Simulation summary

When cobalt-site rhenium in Co2B (space group I4/mcm) (1 in 16) is calculated with DFT (PBEsol), the average DOS within approximately ±0.4 eV of the Fermi level is 1.011 states/eV per atom, the near-EF spin polarization is -39.81 %, the M_tot per cell is 11.9 μB and the highest spin magnetic moment among all atomic sites is 1.320 μB.
When rhodium-site iridium in RhAl3 (space group P4_2/mnm) (1 in 8) is calculated with MS0, the average DOS within approximately ±0.4 eV of the Fermi level is 0.213 states/eV per atom.
When Sr3Mg3Ga8 (space group C2/m) is calculated with HSE06 hybrid DFT, the average DOS within approximately ±0.4 eV of the Fermi level is 0.250 states/eV per atom.
We ran HSE03 on neutral antisite palladium on the molybdenum sublattice in MoPt6Pd (space group P4/mmm) (32-atom cell) and found that its average DOS within approximately ±0.4 eV of the Fermi level is 0.872 states/eV per atom.
When nickel-site cobalt in ZrNi4In (space group F-43m) (1 in 16) is calculated with r2SCAN meta-GGA, the average DOS within approximately ±0.4 eV of the Fermi level is 0.819 states/eV per atom.
We ran r2SCAN meta-GGA on La2AuGe (space group P4/mmm) and found that its average DOS within approximately ±0.4 eV of the Fermi level is 0.765 states/eV per atom.
When a neutral Sc vacancy in YSc2N (space group R-3m) (36-atom cell) is calculated with r2SCAN meta-GGA, the average DOS within approximately ±0.4 eV of the Fermi level is 0.947 states/eV per atom.
We ran DFT (PBEsol) on neutral antisite yttrium on the indium sublattice in YSc2Pd4In (space group R-3m) (32-atom cell) and found that its average DOS within approximately ±0.4 eV of the Fermi level is 0.607 states/eV per atom.
When zirconium-site antimony in rock-salt ZrN (1 in 16) is calculated with r2SCAN+D3(BJ)-ATM, the average DOS within approximately ±0.4 eV of the Fermi level is 0.301 states/eV per atom.
We ran LAK on magnesium-site nickel (11-fold site) in beta′-Mg9Si5 (1 in 18) and found that its average DOS within approximately ±0.4 eV of the Fermi level is 0.231 states/eV per atom.
We ran HSE06 hybrid DFT on gallium-site lead in ScPd2Ga (space group Fm-3m) (6.25% Pb) and found that its average DOS within approximately ±0.4 eV of the Fermi level is 0.372 states/eV per atom.
We ran DFT (PBEsol) on MnFeAl2 (space group I-4m2) and found that its average DOS within approximately ±0.4 eV of the Fermi level is 0.756 states/eV per atom, its near-EF spin polarization is -34.85 % and its highest spin magnetic moment among all atomic sites is 2.501 μB.